Within HISS, a neutral H interstitial in CoPtNi<sub>6</sub> (space group P-6m2) (supercell of 24 atoms) (remark: doubtful: the cells may be in different spin or electronic states, so their differences needn't come from the stated change) is found to have a near-Fermi-level density of states (DOS, window half-width ≈ 0.4 eV) of 0.251 states/eV per atom, a spin polarisation of the electronic states near the Fermi level of -18.08 %, a net magnetic moment of the simulation cell (spin only) of 22.2 Bohr magnetons and a largest single-site spin moment (m<sub>max</sub>) of 2.345 Bohr magnetons.
Within HSE06 hybrid DFT, Cs<sub>3</sub>TcO<sub>4</sub> (space group I-42m) is found to have a unit cell dimension a of 6.680 angstrom, a lattice constant c of 8.887 angstrom, a mass density of 4.695 g/cc, a mean nearest-neighbour (NN) spacing of 2.244 angstrom and a mean separation ⟨d⟩ between cesium and its 4 closest neighbors of 2.990 angstrom.
A neutral Y-on-Cu antisite in YCu4Zn2 (space group I4/mmm) (28-atom cell) was studied in DFT (PBEsol), where its near-Fermi-level density of states (DOS, window half-width ≈ 0.4 eV) equals 0.395 states/eV per atom.
Within HSE06 hybrid DFT, the Cs<sub>2</sub>PoAt<sub>6</sub>(111) surface (space group Fm-3m) (13.8 Å thick film) is found to have an electron affinity χ of 4.11 eV.
Mg5Pd4Ni (space group P4/mmm) was studied in HISS (remark: doubtful), where its near-Fermi-level density of states (DOS, window half-width ≈ 0.2 eV) equals 0.301 states/eV per atom.
the MnFeSi(10-10) surface (space group P-62m) (10.9 Å thick film) was studied in HSEsol (remark: doubtful), where its work function φ equals 4.38 eV.
Within DFT (PBEsol), Pb substituting for Bi in Au2SnBi (space group P-6m2) (1 in 8) is found to have a substitutional energy of -0.01 eV.
Ag replacing Mg (site 5 of 7) in Mg<sub>14</sub>ZrAl (space group Amm2) (substitution level 1/28) was studied in r2SCAN meta-GGA, where its unit cell dimension a equals 10.10 angstrom, its cell length b equals 6.174 angstrom, its lattice constant c equals 11.07 angstrom, its average of the 12 shortest interatomic distances from the doping site equals 3.098 angstrom and its change in cell volume per atom equals -1.579 %.